Compound & Space group & System & Method & Remark & Result \\
\hline
Al1 Mo1 N2 Ti2 & No. 44 & - & PET-MAD-S 1.6 (machine-learned potential) & - & shear modulus (VRH average) 98.63 GPa; E$_{Hill}$ 254.6 GPa; Poisson's ratio (Hill) 0.291; isotropic aggregate V$_P$ 7.650 km s⁻¹; shear sound speed (polycrystalline) 4.156 km s⁻¹; elastic-constant Debye temperature T$_D$ 603.7 K \\
Cd1 Mg2 O6 Te1 & No. 146 & - & r2SCAN & - & calculated E$_g$^dir 2.851 eV \\
Hf1 K2 Pb1 Te4 & No. 10 & - & BLYP & - & cell volume per atom 38.4 Å3/atom \\
Ag1 Au1 Ba1 Se4 Si1 & No. 5 & - & HSE06 & - & cell volume per atom 27.5 Å3/atom \\
Ca1 Pt2 Ti2 & No. 139 & constrained to the CaZr$_2$Pt$_2$ lattice & rVV10 & - & density of states within about 0.2 eV of the Fermi energy 0.775 states/eV per atom \\
As1 In4 P3 & No. 38 & - & LDA & - & E$_{form}$ -0.21 eV/atom \\
Ag1 Ga1 Sr1 Zn2 & No. 107 & - & HSE06 & doubtful: it includes the strain energy of another functional's geometry & E$_{form}$ -0.26 eV/atom \\
Ge2 Hf1 O8 Ti1 & No. 35 & - & PBEsol & without LO-TO splitting & ω$_{max}$(Γ) 805 cm-1 \\